Calculated properties

Task: estimate the optB88-vdW result for Sn6SiGe3 (Pm, #6) (remark: doubtful: it includes the strain energy of another functional's geometry).
Answer: energy of mixing from Sn3Ge2 and Sn3Si2 in the Cm structure 1.798 meV/atom